formula & symmetry & functional & result \\
\hline
Ba$_2$NiSb$_2$ & C2/m & r²SCAN+rVV10 & interband ε2 (3 eV) 7.5; interband ε2 (5 eV) 6.9 \\
C15H10BrClO3 & P-1 & r²SCAN+rVV10 & theoretical band gap 3.19 eV \\
CuMnFeTe$_4$ & P4$_1$22 & HSE06 & theoretical band gap 0.00 eV \\
La$_4$As$_2$PTe & P2/m & r²SCAN+rVV10 & formation energy -1.86 eV per atom \\
Tm$_2$Os$_3$Ga$_{10}$ & P4/mbm & r2SCAN & elastic constant (C11) 265 GPa; elastic constant (C12) 70.0 GPa; elastic constant (C13) 101 GPa; elastic constant (C33) 219 GPa; elastic constant (C44) 104 GPa; elastic constant (C66) 80.6 GPa \\
MgMoTeO$_6$ & P2$_1$2$_1$2 & r²SCAN+rVV10 & electrons per atom (filled shells, O 2p) 4.9; band centre from the valence band top (filled shells, O 2p) -2.57 eV \\
WMn2Pd9 & P4/mmm & r2SCAN & formation energy -0.26 eV per atom \\
K3YbSi2O7 & P63/mcm & r2SCAN & nearest neighbours (Si–O) 1.62 Å; nearest neighbours (Yb–O) 2.21 Å; nearest neighbours (K–O) 2.73 Å \\
YNiCuSn2 & I-4m2 & r2SCAN & mean Bader basin volume (Y) 17.5 Å³; mean Bader basin volume (Ni) 16.5 Å³; mean Bader basin volume (Cu) 15.9 Å³; mean Bader basin volume (Sn) 24.9 Å³ \\
C14H8MnN8 & C2/c & r²SCAN+rVV10 & electrons per atom (filled shells, Mn 3d) 5.2; band centre from the valence band top (filled shells, Mn 3d) -1.79 eV; electrons per atom (filled shells, C 2p) 2.4; band centre from the valence band top (filled shells, C 2p) -5.87 eV; electrons per atom (filled shells, N 2p) 3.5; band centre from the valence band top (filled shells, N 2p) -4.76 eV \\
Rb$_2$Si$_4$O$_9$ & P6$_3$/m & r2SCAN & mean Bader charge (Rb) 0.88 e; mean Bader charge (Si) 3.34 e; mean Bader charge (O) -1.68 e \\
Ba$_2$YTaS$_6$ & Fm-3m & HSE06 & theoretical band gap 1.27 eV \\
BaPbCr$_2$O$_8$ & C2/m & r2SCAN & energy above hull 55 meV/atom; cohesive energy 5.00 eV/atom; density 4.64 g/cm³; formation energy with spin-orbit coupling -2.089 eV/atom \\
Cs2MgCd2Te4 & C2/m & r²SCAN+rVV10 & electrons per atom (filled shells, Cs 5p) 6.0; band centre from the valence band top (filled shells, Cs 5p) -8.63 eV; electrons per atom (filled shells, Cd 4d) 10; band centre from the valence band top (filled shells, Cd 4d) -8.37 eV; electrons per atom (filled shells, Te 5s) 1.9; band centre from the valence band top (filled shells, Te 5s) -10.34 eV \\
Mg$_5$Ga$_4$Ge & P4/mmm & r2SCAN & plasma frequency 8.98 eV; rms Fermi velocity 13.1 ×10⁵ m/s; resistivity times mean free path 8.44 ×10⁻¹⁶ Ω m²; lowest plasma frequency 7.47 eV; highest plasma frequency 9.65 eV; resistivity times mean free path along best axis 7.59 ×10⁻¹⁶ Ω m² \\
La$_3$SbN & P6$_3$/mmc & r²SCAN+rVV10 & interband ε2 (0.5 eV) 50; interband ε2 (0.75 eV) 38; interband ε2 (1 eV) 25; interband ε2 (1.25 eV) 16; interband ε2 (1.5 eV) 9.7; interband ε2 (2 eV) 6.5 \\
shandite-type Rh$_3$Sn$_2$S$_2$ & - & r2SCAN & states at the Fermi level per eV per atom of its element (Rh 4d) 0.74; states at the Fermi level per eV per atom of its element (Sn 5s) 0.18; states at the Fermi level per eV per atom of its element (Sn 5p) 0.21; states at the Fermi level per eV per atom of its element (S 3p) 0.31 \\
Rb2PdI2Br2 & Pmm2 & r²SCAN+rVV10 & volume 39.8 Å³ per atom \\
K3Na2RhF9 & C2/m & r2SCAN & magnetic moment 0.00 μB per atom \\
PrBr$_3$ & P6$_3$/m & r²SCAN+rVV10 & bulk modulus 35 GPa \\
AuBa$_{4}$Te$_{3}$ & Pmmm & r²SCAN+rVV10 & states at the Fermi level 0.46 per eV per atom \\
SrYCuSe$_2$S & Cmcm & r2SCAN & band centre from the valence band top (filled shells, S 3p) -3.44 eV \\
HfMo$_2$Be$_9$ & R-3m & r2SCAN & interband ε2 (3 eV) 20; interband ε2 (5 eV) 7.8 \\
C$_{13}$H$_{12}$Br$_2$N$_4$OPb & P-1 & HSE06 & theoretical least direct gap 3.07 eV; theoretical band gap with spin-orbit coupling 3.02 eV; theoretical least direct gap with spin-orbit coupling 3.03 eV \\
Ba2CuFe2F14 & P-1 & r²SCAN+U & volume 14.3 Å³ per atom \\
BaDy$_2$NiO$_5$ & Immm & r²SCAN+U & nearest neighbours (Ni–O) 1.88 Å; nearest neighbours (Dy–O) 2.24 Å; nearest neighbours (Ba–O) 2.88 Å \\
C$_{22}$H$_{40}$N$_{10}$O$_8$ & P-1 & r²SCAN+rVV10 & electron mass (at 8° from c) 5.9 m_e; electron mass (at 7° from a) 11 m_e; electron mass (at 4° from the normal to the ac plane) 22 m_e \\
Ag$_2$Zn & P-62m & r2SCAN & unscreened plasma energy of free electrons 7.40 eV; least unscreened plasma energy over polarisations 7.29 eV; lowest plasmon 7.29 eV; plasmonic quality −ε1/ε2 at 633 nm 0.88; sunlight absorbed by an opaque piece 20 %; daylight through a 10 nm film 23 % \\
RbKAl$_2$Sn$_2$ & P4mm & r2SCAN & electrons per atom (filled shells, Sn 5s) 1.4; band centre from the Fermi level (filled shells, Sn 5s) -6.92 eV; electrons per atom (filled shells, Sn 5p) 3.2; band centre from the Fermi level (filled shells, Sn 5p) -2.15 eV \\
Cs$_2$B$_{12}$H$_{12}$ & Fm-3 & r2SCAN & energy above hull 0.0 meV/atom; cohesive energy 4.42 eV/atom; density 1.89 g/cm³ \\
Ca$_4$CuAu$_3$ & Pmm2 & r2SCAN & states at the Fermi level per eV per atom of its element (Ca 3d) 0.54; states at the Fermi level per eV per atom of its element (Cu 3d) 0.060; states at the Fermi level per eV per atom of its element (Au 5d) 0.045 \\
YCu2AlSi & I4mm & r2SCAN & volume 16.4 Å³ per atom \\